r²SCAN+U+rVV10 gives CoFeBr6 in C2/m a V_zz(Co) of -15.1 ×10²¹ V/m², a (V_xx − V_yy)/V_zz at the Co site of 0.03, a Co quadrupolar coupling magnitude of 153 MHz, a highest pure quadrupole resonance frequency of cobalt of 32.8 MHz, a V_zz(Fe) of 0.11 ×10²¹ V/m² and a (V_xx − V_yy)/V_zz at the Fe site of 0.79.
r²SCAN+U gives Fe2OCl2 in Fddd, orthorhombic a V_zz(Fe) of 9.24 ×10²¹ V/m², a (V_xx − V_yy)/V_zz at the Fe site of 0.74, a V_zz(O) of -3.09 ×10²¹ V/m², a (V_xx − V_yy)/V_zz at the O site of 0.39, an O quadrupolar coupling magnitude of 1.91 MHz and a highest pure quadrupole resonance frequency of oxygen of 0.558 MHz.
r2SCAN meta-GGA gives Ba2Al3Si in Pmm2, orthorhombic a V_zz(Si) of 0.64 ×10²¹ V/m² and a (V_xx − V_yy)/V_zz at the Si site of 0.83.
r²SCAN+rVV10 predicts that YSbOSe2 in P4/nmm, tetragonal has a V_zz(Y) of 8.58 ×10²¹ V/m², a (V_xx − V_yy)/V_zz at the Y site of 0.00, a V_zz(Sb) of -12.3 ×10²¹ V/m², a (V_xx − V_yy)/V_zz at the Sb site of 0.00, a Sb quadrupolar coupling magnitude of 161 MHz and a highest pure quadrupole resonance frequency of antimony of 48.3 MHz.
r2SCAN meta-GGA predicts that Zr2ZnGa9 in P4/mmm, tetragonal has a V_zz(Zn) of 1.54 ×10²¹ V/m², a (V_xx − V_yy)/V_zz at the Zn site of 0.00, a Zn quadrupolar coupling magnitude of 4.56 MHz and a highest pure quadrupole resonance frequency of zinc of 1.37 MHz.
r2SCAN meta-GGA gives CaNiSiN in P4/nmm a V_zz(Ca) of 1.62 ×10²¹ V/m², a (V_xx − V_yy)/V_zz at the Ca site of 0.00, a Ca quadrupolar coupling magnitude of 1.60 MHz, a highest pure quadrupole resonance frequency of calcium of 0.343 MHz, a V_zz(Ni) of -1.09 ×10²¹ V/m² and a (V_xx − V_yy)/V_zz at the Ni site of 0.00.
r2SCAN meta-GGA gives K3Y(BO3)2 in P-3m1, trigonal a V_zz(Y) of 0.194 ×10²¹ V/m², a (V_xx − V_yy)/V_zz at the Y site of 0.00, a V_zz(B) of 2.69 ×10²¹ V/m², a (V_xx − V_yy)/V_zz at the B site of 0.00, a B quadrupolar coupling magnitude of 2.64 MHz and a highest pure quadrupole resonance frequency of boron of 1.32 MHz.
r²SCAN+rVV10 predicts that Cs2NaP7 in P21/c, monoclinic has a V_zz(Na) of 0.76 ×10²¹ V/m², a (V_xx − V_yy)/V_zz at the Na site of 0.65, a Na quadrupolar coupling magnitude of 1.91 MHz and a highest pure quadrupole resonance frequency of sodium of 1.02 MHz.
r2SCAN meta-GGA predicts that TiRhCuZn in I-4m2, tetragonal has a V_zz(Ti) of 0.14 ×10²¹ V/m², a (V_xx − V_yy)/V_zz at the Ti site of 0.00, a Ti quadrupolar coupling magnitude of 0.859 MHz, a highest pure quadrupole resonance frequency of titanium of 0.184 MHz, a V_zz(Rh) of -4.71 ×10²¹ V/m² and a (V_xx − V_yy)/V_zz at the Rh site of 0.00.
r²SCAN+rVV10 predicts that C16H20FeLiN in P-1, triclinic has a V_zz(Li) of 0.32 ×10²¹ V/m², a (V_xx − V_yy)/V_zz at the Li site of 0.45, a Li quadrupolar coupling magnitude of 0.306 MHz, a highest pure quadrupole resonance frequency of lithium of 0.158 MHz, a V_zz(Fe) of 11.1 ×10²¹ V/m² and a (V_xx − V_yy)/V_zz at the Fe site of 0.25.
r2SCAN meta-GGA gives CrFePt2 in I-4m2, tetragonal a V_zz(Cr) of -0.78 ×10²¹ V/m², a (V_xx − V_yy)/V_zz at the Cr site of 0.00, a Cr quadrupolar coupling magnitude of 2.84 MHz, a highest pure quadrupole resonance frequency of chromium of 1.42 MHz, a V_zz(Fe) of -0.64 ×10²¹ V/m² and a (V_xx − V_yy)/V_zz at the Fe site of 0.00.
r2SCAN meta-GGA predicts that RbAcCr2O8 in P-3m1 has a V_zz(Rb) of -2.77 ×10²¹ V/m², a (V_xx − V_yy)/V_zz at the Rb site of 0.00, a Rb quadrupolar coupling magnitude of 8.93 MHz, a highest pure quadrupole resonance frequency of rubidium of 4.46 MHz, a V_zz(Cr) of -0.92 ×10²¹ V/m² and a (V_xx − V_yy)/V_zz at the Cr site of 0.00.